Computed values

nickel monoaluminide (Pm-3m), Os dopant on a Ni site (Os_Ni) by r²SCAN (remark: not checked against measurements) → defect formation energy of dissolved Os, chemical potentials fixed by bulk Os and bulk Ni 0.48 eV
molybdenum hemicarbide (Pbcn), Ag dopant on a C site (Ag_C), chemical potentials bounded by the elemental phases or spontaneous vacancy formation, competing compounds not considered by r²SCAN (remark: not checked against measurements) → solution energy of Ag under Mo-rich conditions, relative to bulk Ag 6.89 eV, solution energy of Ag under C-rich conditions, relative to bulk Ag 7.40 eV